Calculated properties

| formula | symmetry | functional | shear modulus μ [GPa] | tensile modulus [GPa] |
|---|---|---|---|---|
| Ni6As5Te3 | P-3m1 | DFT (r2SCAN) | 19 | 49 |
| monoclinic TiC2O6 | P21/c | DFT (r2SCAN) | 26 | 60 |
| δ′-SrSiO3 | - | DFT (r2SCAN) | 45 | 115 |
| hexagonal SnNiEr | P63mc | DFT (r2SCAN) | 46 | 119 |
| Zn2SiO4 | Fd-3m | DFT (r2SCAN) | 83 | 220 |
| monoclinic Ac2AsN | P21/m | DFT (r2SCAN) | 26 | 69 |
| monoclinic Mo2CuSbO8 | C2/c | DFT (r2SCAN) | 41 | 104 |
| tetragonal Cu3Ba4O6F2 | I4/mmm | r2SCAN+U | 45 | 117 |
| orthorhombic ordered In0.5Ga0.5Sb | Pmc21 | r2SCAN+rVV10 | 27 | 69 |
| orthorhombic RuAlO4 | Cmmm | DFT (r2SCAN) | 117 | 299 |
| tetragonal Ir2LuB2 | I4/mmm | DFT (PBEsol) | 129 | 315 |
| SmYV2O6 | P21/m | DFT (r2SCAN) | 80 | 210 |
| orthorhombic ZnBeSi2As4 | P2221 | DFT (r2SCAN) | 55 | 134 |
| Fe20Ga3B6 | Fm-3m | DFT (r2SCAN) | 81 | 210 |
| rhombohedral TlB4O6 | R-3 | DFT (r2SCAN) | 24 | 62 |
| NaLiCu4Sn2 | P-3m1 | r2SCAN+rVV10 | 9 | 25 |
| trigonal CuRe3Mo4Hf4 | P3m1 | DFT (r2SCAN) | 72 | 195 |
| Tm2O2S | P-3m1 | r2SCAN+rVV10 | 78.4 | 199 |
| cubic La3NaSiSe3 | I4132 | DFT (r2SCAN) | 31 | 77 |
| Pd3AuZn3In | R3m | DFT (r2SCAN) | 27 | 76 |
| cubic NiGeTe | P213 | DFT (r2SCAN) | 51 | 131 |
| PbGe2O6 | P-31m | DFT (r2SCAN) | 98 | 251 |
| triclinic FeNi11Ca4O16 | P1 | r2SCAN+U | 86 | 221 |
| monoclinic Sn6Cu3Ir8Zr7Sc3Li4Sb4 | Cm | DFT (r2SCAN) | 67 | 173 |